At the r²SCAN+rVV10 on rescaled rev-vdW-DF2 geometries level, the N-terminated (10-11) surface of epsilon-phase TaN containing one Mg-on-Ta point defect at a depth of 0.6 Å (remark: the same calculation in rev-vdW-DF2 missed its lab check on pure metals) shows an E_sub (Mg replacing Ta, solid Mg and Ta as references) of -0.14 eV and an impurity segregation energy, E(this site) − E(same site type 3.7 Å deep) of -1.45 eV. According to r²SCAN+rVV10, OH adsorbate on a substrate-free MoSe₂ monolayer (adsorbed without dissociation, 0.66/nm²) (remark: at best metastable, as a reacted form is lower in r2SCAN+rVV10) has a shortest O_ads–Se_surf bond distance of 2.08 angstrom and a maximum adsorption-induced O–H bond length change of -0.004 angstrom. According to HSE06, Si on Hf's site next to Si on Hf's site in HfO2 [Pca21] (charge +1, spin 1/2, about C1 symmetry, nucleus: Si with 4 O at 1.64 to 1.67 Å, part of the defect, 2.84 Å from the atom with the most spin) (remark: a lower, rearranged state exists; the electron may be partly the host's own; the isotropic part lacks core polarization) has a Si-29 contact hyperfine constant of 3.27 MHz and a ²⁹Si anisotropic hyperfine parameter b (with A∥ = a + 2b) of -0.34 MHz. At the HSE06 level, the Cl_O defect in amorphous Ga₂O₃ (site-averaged value) (remark: a learned potential made the glass; not checked against measurements) shows a Fermi level, counted upwards from the conduction band minimum, at which the ion takes two electrons and parts into a neutral O vacancy and a distant ion (charge +1) of -0.41 eV. According to B2GP-PLYP-D3(BJ)//ωB97X-D3(BJ), the gas-phase dissociative electron attachment e⁻ + Pd(MeCp)(allyl) → Pd(MeCp) + allyl⁻ (remark: not checked against measurements) has a thermodynamic threshold (T = 0 K) of 2.92 eV. According to collision-limit rate theory on ωB97M-V//ωB97X-D3(BJ), the gas-phase protolysis YCl3 + HI → YCl2I + HCl (remark: this method missed its lab check on rates; no saddle was found, and the real rate may be far lower) has a common logarithm of an upper bound on the high-pressure-limit reaction probability per collision at 100 °C of -0.9, a common logarithm of an upper bound on the high-pressure-limit reaction probability per collision at 200 °C of -0.7, a common logarithm of an upper bound on the high-pressure-limit reaction probability per collision at 300 °C of -0.6 and a common logarithm of an upper bound on the high-pressure-limit reaction probability per collision at 400 °C of -0.5. According to RPBE//rev-vdW-DF2, the reaction CH3OH* → CH3O* + H* on Mo(110) precovered with 12.5 CO per nm² (1.12 nm² cell) (remark: any barrier to entering the layer is left out) has a TS energy vs. gas-phase reactant of 1.73 eV. According to harmonic transition-state theory on rev-vdW-DF2, the reaction Co(tmeda)(C2H4)* → Co(tmeda)* + C2H4* on Co(0001) (tmeda: tetramethylethylenediamine) (remark: this method missed its lab check on barriers) has a 200 °C forward rate constant, log10(k/s⁻¹) of 12.0, a 300 °C forward rate constant, log10(k/s⁻¹) of 12.1, a 400 °C forward rate constant, log10(k/s⁻¹) of 12.2 and a base-10 logarithm of the per-site reverse rate constant in s⁻¹ at 300 °C and unit coverages of 6.9. According to TASK on r²SCAN geometries, SnO2 (P42/mnm) with I on 3.12% of the O sites (1.7×10²¹ cm⁻³) (periodic array of neutral dopants, at the undoped r2SCAN lattice, site symmetry m, no spin-orbit coupling) (remark: not checked against measurements; the host is distorted throughout the cell; another form is close in energy, and other methods may prefer it) has an E_F relative to the CB edge (undoped host, rigid bands, equal number of added electrons) of 1.494 eV and a D(E_F) for rigid bands of the pure host at matched electron density of 2.3e+21 per eV per cm³. At the PBEsol on HSE06 geometries level, the cadmium–arsenic complex (Cd_Ga–As_N) in hexagonal GaN (charge 0, spin 1/2, about Cs symmetry, nucleus: N with 4 Ga at 1.94 to 1.96 Å, 3.2 Å from the atom with the most spin, mean of 2 alike) shows an isotropic part of the nitrogen-14 hyperfine tensor of 7.05 MHz, a ¹⁴N dipolar HFCC A_dip (A∥ = A_iso + 2A_dip) of 2.40 MHz, a ¹⁴N quadrupole coupling constant e²qQ/h of 0.45 MHz and a spin density integrated over the atom's Voronoi cell of 0.049 electrons. At the B3LYP-D4/C-PCM level, the transition state in the aqueous cleavage of the Mo-O bond of MoO2(OH)-OMoO2OH (a cluster model of MoO3) by acid hydrolysis with H3O⁺ (3 further explicit waters, etchant at 1 mol/L, hydrolysis; at this point: Mo-O breaks) shows a magnitude of the imaginary wavenumber of 33 cm⁻¹. According to RPBE//rev-vdW-DF2, SiH2CH3 adsorbed on Ni-terminated δ-Ni2Si(100) (axes b < a < c) precovered with 7.6 CH3 per nm² (1.05 nm² cell) (remark: the same calculation in rev-vdW-DF2 missed its lab check on clean surfaces; the surface itself rearranges; the layer rearranges into a higher form than its reference, and a lower one may exist; the search may have missed a lower arrangement of the layer) has a formation energy w.r.t. CH₄(g) + SiH₄(g) + H₂(g) of 1.47 eV and a change in adsorbate binding energy from the clean surface (positive = weakened, negative = strengthened) of 2.41 eV. According to B3LYP-D4/C-PCM, the intermediate in the aqueous cleavage of the Ge-Ge bond of Ge(GeH3)(OH)2-GeH3 (a cluster model of germanium) by HF (2 further explicit waters, etchant at 1 mol/L, direct path with no adduct; at this point: with the bond broken and a new group on the center) has an interatomic distance r(Ge-Ge) for the bond to the departing group of 4.205 angstrom, a Ge-F bond length (entering group) of 1.787 angstrom and an entering group–reaction centre–leaving group bond angle of 158 deg. At the r²SCAN+rVV10//rev-vdW-DF2 level, Zn(C₂H₅)₂ on iridium(111) with a Me-amd precoverage of 2.5 per nm² (1.61 nm² cell, Me-amd: N,N'-dimethylacetamidinate) (remark: the same calculation in rev-vdW-DF2 missed its lab check on clean surfaces; an adsorbed state may be short-lived; it may split as it lands; the clean surface's cell may differ in width) shows a change in adsorbate binding energy from the clean surface (positive = weakened, negative = strengthened) of 0.97 eV. At the LDA level, a bilayer of MoSiGeN4 (N-Si-N-Mo-N-Ge-N from the bottom) on MoSiGeN4 (N-Ge-N-Mo-N-Si-N from the bottom) midway between AbBcBbA BaAcAaB and AbBcBbA CbBaBbC stacking (stacking sequence read from the bottom up, capital letters denote anions) (remark: not checked against measurements) shows a stacking energy relative to AbBcBbA BaAcAaB of 40.65 meV per unit cell and a d_int (distance between the layers' facing atomic planes) of 3.108 angstrom. According to one-shot HSE06 on r²SCAN+rVV10 orbitals and geometries, a free-standing (101) slab of tetragonal (P42/nmc) ZrO₂ with 6 cation layers (indexed on a 3.6 × 3.6 × 5.2 Å cell, with 2 H2O taken up on each face, doped with 2 La for Zr and 1 O vacancy per 45 Å² cell, dopants in the second cation layer) (remark: not checked against measurements; includes a lasting rearrangement of the host; sensitive to the arrangement of H; the k-mesh can miss a band edge) has an ionization potential (IP) at the face nearest the dopants of 6.99 eV, an ionization energy (IE) on the side opposite the dopants of 7.70 eV, an electron affinity (E_vac − E_C), near-dopant face of 1.66 eV, an electron affinity of the far surface of 2.37 eV and a theoretical VBM–CBM gap (counting any surface states) of 5.33 eV. At the r²SCAN+rVV10 level, the removal of one surface atom as NO(g) on initially bare ZrN(100), after replacing 7.2 N per nm² by 2 O each (surface unit cell of 0.84 nm²) (remark: not checked against measurements; a rebuilt layer, which a real surface needn't reach; an upper bound) shows a lowest removal energy found among the sites, with any ligands supplied by the surface of 10.99 eV. At the r²SCAN with semicore states level, an O atom (bonded to 2 In and 2 Zn at 1.93 to 2.25 Å) in amorphous indium gallium zinc oxide with an atomic ratio of In:Ga:Zn = 2:1:3 (defect-free, melt-quenched sample 6) (remark: such values missed their lab check; a learned potential made the glass; the sign means little, as η is near 1) shows an electric quadrupole coupling constant C_Q of the O-17 nucleus of -2.37 MHz. According to r²SCAN with semicore states, a Zn atom (bonded to 4 O at 1.90 to 2.06 Å) in amorphous indium gallium zinc oxide with an atomic ratio of In:Ga:Zn = 1:3:6 (defect-free, melt-quenched sample 7) (remark: such values missed their lab check; a learned potential made the glass) has a nuclear quadrupole coupling constant C_Q of ⁶⁷Zn of 25.5 MHz. At the r²SCAN+rVV10 level, an O atom (bonded to C and Zr; one of 4 alike) of intact adsorbed Zr(OiPr)4 on OH-terminated α-cristobalite SiO₂(101) bearing 4.9 single Si–OH groups per square nanometer (adsorbed at a surface density of 0.61 × 10¹⁴ per cm²) (remark: at best metastable, as a reacted form is lower) shows an O-C bond distance of 1.41 angstrom, an O-Zr bond distance of 1.93 angstrom and a vertical distance above the highest heavy atom of the adsorbate-free surface of 4.0 angstrom. According to r2SCAN, an interstitial gallium atom (Gaᵢ) in cubic Y₂O₃ (lowest-energy structure on the migration pathway) (remark: not checked against measurements) has a relaxation volume at charge +3, Fermi level at the top of the valence band of 16.4 Å³ and a V_rel (q = +3, E_F = CBM) of 29.4 Å³. According to HSE06 on r²SCAN geometries, an O atom (bonded to 3 In and 1 Zn; 3.13 Å from the defect) at an O vacancy with one H 2.9 Å away (charge -1; as H on metal; the missing O was bonded to 2 In, 1 Ga and 1 Zn; the metals nearest to the vacant site are In at 1.4 Å, Ga at 1.7 Å, In at 2.5 Å, Zn at 2.5 Å and In at 3.6 Å) in amorphous indium gallium zinc oxide with an atomic ratio of In:Ga:Zn = 3:1:1 (remark: such values missed their lab check; a learned potential made the glass; metals trap two of the electrons, and in HSE06 such forms are almost never as stable as charge +1) has an electric quadrupole coupling constant C_Q of the O-17 nucleus of 2.60 MHz. According to ωB97M-V/SMD//B3LYP-D4 with no outer waters, [Ag(CH₂N₅)₂]− in water (linear, singlet, ligand bound by 2 ring N; ligand, in any protonation state: 5-aminotetrazolate) has an energy of the highest occupied molecular orbital of -8.633 eV, an energy of the lowest unoccupied molecular orbital (which may be diffuse) of 1.050 eV, an implicit-solvent free energy of solvation of -259.6 kJ/mol and an electric dipole moment with respect to the center of mass of 8.69 D. According to r²SCAN+rVV10, the reaction Zr-O + NH3 → Zr-NH2 + H-O of one molecule with one Zr-O bond in amorphous ZrSiO4 (at one 2.19 Å bond picked as typical, with the attacked Zr bonded to 7 O, and the leaving O to 1 Si and 2 Zr at angles of 102° and 105° to the bond, with the molecule beside it, before it reacts) (remark: a learned potential made the glass; other bonds change too) has a Bader charge on Zr at the site of attack of 2.61 e, a Bader charge q(O) of the leaving atom of -1.49 e, a partial charge (Bader) on the molecule's N of -1.33 e and a transferred-H Bader charge of 0.45 e.